Computed values

When a (111) film of Mn3Sb (about 9 Å thick) is calculated with DFT-HSE06, the near-Fermi-level density of states (DOS, window half-width ≈ 0.2 eV) is 0.425 states/eV per atom, the DOS spin polarization near E_F is -41.72 % and the largest on-site spin moment is 3.920 μ_B.
When SrCaInN in Cmcm, #63 is calculated with DFT-PBEsol, the volume is 24 Å3/atom.